- Sr$_3$In$_4$Ge$_2$(110) in C2/m, 8.6 Å thick film: HSE vacuum work function 3.46 eV
- TaSn3SSe7 in Pm, sheet, 2 layers: HSE06+D3(BJ) vacuum work function 5.32 eV
- Y$_5$Ir$_4$Ni(101) in P4/mmm, 9.8 Å thick film: HSE vacuum work function 3.46 eV
- AuNiSb in F-43m, (110) surface, 4.2 Å film: HSE vacuum work function 4.70 eV
- LuBiO2 in R-3m, (11-20) surface, 5.1 Å film: r²SCAN vacuum work function 3.05 eV
- Mn3Ir in Pm-3m, (111) surface, 4.1 Å film: rev-vdW-DF2 vacuum work function 5.31 eV
- YScSi(100) in I4/mmm, 8.3 Å thick film: GGA-PBEsol vacuum work function 3.23 eV
- CaPd$_2$Zn$_2$(100) in I4/mmm, 8.2 Å thick film: BEEF-vdW vacuum work function 3.92 eV
- CoPt$_3$Ni$_2$(100) in C2/m, 6.5 Å thick film: LDA vacuum work function 5.43 eV
- TaMoO4 in Cmmm, (100) surface, 3.5 Å film: r²SCAN vacuum work function 6.20 eV
- LaPt$_3$Sb(100) in I4mm, 10.4 Å thick film: HSE vacuum work function 3.82 eV
- Ta$_5$W$_4$Zn(101) in P4/mmm, 12.7 Å thick film: r²SCAN vacuum work function 3.93 eV
- Zr$_5$NbC$_5$(100) in C2/m, 14.7 Å thick film: r²SCAN vacuum work function 3.32 eV
- NbVMn2 in P4/mmm, (110) surface, 4.1 Å film: GGA-PBEsol (remark: doubtful) vacuum work function 4.47 eV
- AgCu6 in Immm, (110) surface, 4.2 Å film: HSE vacuum work function 4.58 eV
- Y$_5$Te, slab model of the (110) surface, ca. 13 Å thick, outermost yttrium exchanged for lutetium: vdW-DF-cx vacuum work function 2.46 eV
- KAgF$_3$(100) in Pnma, 9.2 Å thick film: HSE vacuum work function 6.54 eV
- Rh$_4$Zn$_3$Sb(100) in I4/mmm, 4.3 Å thick film: HSE vacuum work function 4.65 eV
- Ti$_5$ZnSb$_2$(100) in I4/mcm, 10.4 Å thick film: GGA-PBEsol vacuum work function 4.24 eV
- Ti4SiC2S in P-6m2, (11-20) surface, 6.2 Å film: r²SCAN+D3(BJ)-ATM vacuum work function 3.28 eV
- In$_5$Sn$_6$(110) in C2/m, 10.8 Å thick film: HSE vacuum work function 4.03 eV
- HfTa$_4$C$_5$(110) in I4/m, 10.0 Å thick film: SCAN+rVV10 vacuum work function 3.89 eV
- Ni$_3$Si$_4$(010) in C2/m, 9.0 Å thick film: AM05 vacuum work function 4.74 eV
- TaPd$_6$Cu$_5$, slab model of the (010) surface, film thickness ca. 12 Å, Miller indices {110} referred to the underlying tetragonal lattice: GGA-PBEsol vacuum work function 4.72 eV